Calculated properties

optB86b-vdW predicts that LiRhAl₂ (Fm3̄m) has a D(E) averaged from about 0.2 eV below to about 0.2 eV above EF of 0.373 states/eV per atom, a mean magnitude of the group velocity on the Fermi surface of 8.154 10⁵ m/s, a Hill shear modulus of 60.45 GPa, a VRH-averaged elastic modulus E of 155.9 GPa, a single-crystal elastic constant C11 of 161.0 GPa and a single-crystal elastic constant C12 of 104.7 GPa.
DFT-LDA predicts that SnTiMoTe6 (Cm) (+0.5% biaxial strain in the (001) plane) has a D(E) averaged from about 0.2 eV below to about 0.2 eV above EF of 0.518 states/eV per atom.
GGA-PBEsol predicts that Ni₄CuAl₅ (P4/m) (remark: doubtful: the average over energy may be far from the value at the Fermi level itself, and can even change the other way) has a D(E) averaged from about 0.2 eV below to about 0.2 eV above EF of 0.347 states/eV per atom.
MS2 gives rock-salt gallium monophosphide a D(E) averaged from about 0.2 eV below to about 0.2 eV above EF of 0.521 states/eV per atom, a mean magnitude of the group velocity on the Fermi surface of 7.937 10⁵ m/s and an energy difference ΔE with respect to the zincblende phase of 420.3 meV/atom.
GGA-PBEsol predicts that WNbCN (Pmm2) has a D(E) averaged from about 0.2 eV below to about 0.2 eV above EF of 0.120 states/eV per atom.
r2SCAN meta-GGA gives TiTaNbRu₃ (Amm2) (-3.6% biaxial strain parallel to (010), zero out-of-plane strain) a D(E) averaged from about 0.2 eV below to about 0.2 eV above EF of 0.706 states/eV per atom, an energy difference ΔE with respect to the unstrained lattice of 78.30 meV/atom and an average in-plane stress (tensile positive) of -24.04 GPa.
r2SCAN meta-GGA predicts that Ga₂NAs (R3m) (constrained to the Ga₂NP lattice) has a D(E) averaged from about 0.2 eV below to about 0.2 eV above EF of 0.103 states/eV per atom.
GGA-PBEsol predicts that C15 ZrZn₂ has a D(E) averaged from about 0.2 eV below to about 0.2 eV above EF of 1.240 states/eV per atom, a Hill shear modulus of 58.97 GPa, a VRH-averaged elastic modulus E of 151.6 GPa, a single-crystal elastic constant C11 of 195.6 GPa, a single-crystal elastic constant C12 of 78.94 GPa and a single-crystal elastic constant C44 of 59.42 GPa.
WC predicts that cubic perovskite SrNbO₃ (-1.5% strain along [110], no Poisson relaxation) (remark: doubtful) has a D(E) averaged from about 0.2 eV below to about 0.2 eV above EF of 0.242 states/eV per atom.
WC predicts that dicopper antimonide (Cu₂Sb) (P4/nmm) ((001)-plane biaxial strain: -1.5%) has a D(E) averaged from about 0.2 eV below to about 0.2 eV above EF of 0.322 states/eV per atom.
BLYP gives Ti₄CN₃ (Pm3̄m) a D(E) averaged from about 0.2 eV below to about 0.2 eV above EF of 0.416 states/eV per atom.
RPBE predicts that NbC (P63/mmc) has a D(E) averaged from about 0.2 eV below to about 0.2 eV above EF of 0.221 states/eV per atom.
GGA-PBEsol predicts that Ni₂InSb (Fm3̄m) (under 6 GPa pressure) has a D(E) averaged from about 0.2 eV below to about 0.2 eV above EF of 0.485 states/eV per atom and a mean magnitude of the group velocity on the Fermi surface of 4.723 10⁵ m/s.
LAK gives PbVCSn (Pmm2) a D(E) averaged from about 0.2 eV below to about 0.2 eV above EF of 0.485 states/eV per atom and a mean magnitude of the group velocity on the Fermi surface of 3.316 10⁵ m/s.
WC gives MnP-type iron(III) phosphide (Pnma) ((010)-plane biaxial strain: +2%) (remark: doubtful) a D(E) averaged from about 0.2 eV below to about 0.2 eV above EF of 0.206 states/eV per atom.
RPBE predicts that rutile-type tungsten(IV) oxide has a D(E) averaged from about 0.2 eV below to about 0.2 eV above EF of 0.314 states/eV per atom.
r2SCAN meta-GGA gives CoNiGe₂ (Pmc2₁) (constrained to the PdNiGe₂ lattice) a D(E) averaged from about 0.2 eV below to about 0.2 eV above EF of 0.348 states/eV per atom.
GGA-PBEsol predicts that Ti₂SiGe (Pmmm) has a D(E) averaged from about 0.2 eV below to about 0.2 eV above EF of 0.586 states/eV per atom and a mean magnitude of the group velocity on the Fermi surface of 3.827 10⁵ m/s.
r2SCAN+rVV10 gives B₂NAs (C2/m) (remark: doubtful: the cells may differ in a second way, such as a distortion that only some of them made, so their differences needn't come from the stated change) a D(E) averaged from about 0.2 eV below to about 0.2 eV above EF of 0.127 states/eV per atom.
vdW-DF-cx predicts that beta-Sn (I41/amd) (+1% biaxial strain in the (110) plane) has a D(E) averaged from about 0.2 eV below to about 0.2 eV above EF of 0.483 states/eV per atom and a mean magnitude of the group velocity on the Fermi surface of 12.58 10⁵ m/s.
DFT-LDA gives LiGaNb2O6 (Pmm2) (at 8 GPa) a D(E) averaged from about 0.2 eV below to about 0.2 eV above EF of 0.396 states/eV per atom.
GGA-PBE predicts that Ni₂Cu₂N (P4/mmm) (+1.6% strain along [110], no Poisson relaxation) (remark: doubtful) has a D(E) averaged from about 0.2 eV below to about 0.2 eV above EF of 0.635 states/eV per atom and an electron spin polarization in an energy window around EF of -40.77 %.
GGA-PBEsol predicts that GeSi4C4Sn (P3m1) (+2% biaxial strain in the (10-10) plane) has a D(E) averaged from about 0.2 eV below to about 0.2 eV above EF of 0.229 states/eV per atom and an average in-plane stress (tensile positive) of 6.033 GPa.
DFT-LDA gives D022 TaPd₃ a D(E) averaged from about 0.2 eV below to about 0.2 eV above EF of 0.378 states/eV per atom and a mean magnitude of the group velocity on the Fermi surface of 5.123 10⁵ m/s.
vdW-DF-cx gives platinum monosilicide (PtSi) (P2₁3) a D(E) averaged from about 0.2 eV below to about 0.2 eV above EF of 0.250 states/eV per atom.
GGA-PBEsol gives CaLaNi₂O₆ (Fm3̄m) (remark: doubtful) a D(E) averaged from about 0.2 eV below to about 0.2 eV above EF of 0.749 states/eV per atom, an electron spin polarization in an energy window around EF of -48.31 % and a maximum site-projected spin moment of 0.313 Bohr magnetons.
GGA-PBEsol predicts that GaAl3N2As2 (R3m) has a D(E) averaged from about 0.2 eV below to about 0.2 eV above EF of 0.165 states/eV per atom.
r2SCAN meta-GGA predicts that Pt₃TeSSe₄ (Cm) (under 1 GPa pressure) has a D(E) averaged from about 0.2 eV below to about 0.2 eV above EF of 0.156 states/eV per atom.
GGA-PBEsol predicts that a two-dimensional crystal of molybdenum(IV) telluride (MoTe₂) (uniaxially strained in-plane by +2%, normal to a shortest lattice vector, remaining dimensions unchanged) (remark: doubtful) has a D(E) averaged from about 0.2 eV below to about 0.2 eV above EF of 0.234 states/eV per atom.
DFT-LDA predicts that TiVO4 (I-4m2) (+3.6% biaxial strain in the (001) plane) has a D(E) averaged from about 0.2 eV below to about 0.2 eV above EF of 0.553 states/eV per atom, an electron spin polarization in an energy window around EF of 79.48 %, a maximum site-projected spin moment of 0.565 Bohr magnetons, an energy difference ΔE with respect to the unstrained lattice of 29.24 meV/atom and an average in-plane stress (tensile positive) of 12.46 GPa.
GGA-PBE gives HfCoSi₂ (Pmmm) a D(E) averaged from about 0.2 eV below to about 0.2 eV above EF of 0.596 states/eV per atom and a mean magnitude of the group velocity on the Fermi surface of 3.929 10⁵ m/s.
GGA-PBEsol gives TiCoAgAl (P4mm) ((001)-plane biaxial strain: -1.2%) a D(E) averaged from about 0.2 eV below to about 0.2 eV above EF of 0.882 states/eV per atom, an energy difference ΔE with respect to the unstrained lattice of 1.421 meV/atom and an average in-plane stress (tensile positive) of -1.357 GPa.